{"compound": "C", "space_group": "Fd-3m", "system": "Ge on C's site next to interstitial C, charge +1, spin 1/2, about C1 symmetry, nucleus: C with 4 C at 1.52 to 1.56 Å, 2.28 Å from the atom with the most spin", "method": "r2SCAN on HSE06 geometries", "remark": "in a test radical the isotropic part was over 25% off the all-electron value", "isotropic HFCC for ¹³C [MHz]": 25.2, "¹³C anisotropic hyperfine parameter b (A∥ = a + 2b) [MHz]": 2.44}
{"compound": "4H-SiC", "system": "C interstitial next to a Sc atom occupying a Si lattice site, 4H polytype, charge -2, spin 1/2, on the quasi-cubic site of Si, about Cs symmetry, nucleus: C with 1 C at 1.39 Å, 2 Si at 1.73 to 1.86 Å and 1 Sc at 2.11 Å, part of the defect and with the most spin, mean of 2 alike", "method": "DD-PBE0 on HSE06 geometries", "isotropic HFCC for ¹³C [MHz]": 12.5, "¹³C anisotropic hyperfine parameter b (A∥ = a + 2b) [MHz]": 23.8, "spin density integrated over the atom's Voronoi cell [electrons]": 0.255}